Computed values

optB88-vdW//r2SCAN+rVV10 run on non-crystalline Al2O3 with 7.2 surface OH groups per square nanometer, reaction Mo(cht)(CO)3 → Mo(cht)(CO)2* + CO (Mo(cht)(CO)3 = tricarbonyl(cycloheptatriene)molybdenum) at a full inhibitor layer of acetic acid (bound by AcOH + OH* → C2H3O2* + H2O; 5.4 per nm²), less one molecule per cell,, 1.11 nm² periodic slab model (remark: not checked against measurements; a spectator ligand has slipped on or left its metal; one patch of a glass that a learned potential made; the reference layer relaxed to a lower form; the slab has a lower form) finished: transition-state energy (relative to the separated reactants) = 1.63 eV, activation barrier (from the adsorbed state) = 2.70 eV, shift of the transition-state energy by the inhibitor (inhibited less uninhibited surface, each at its best site) = 1.49 eV, reaction energy (from the separated reactants to the adsorbed products) = 1.60 eV, reaction energy (from the separated reactants to the separated products) = 1.56 eV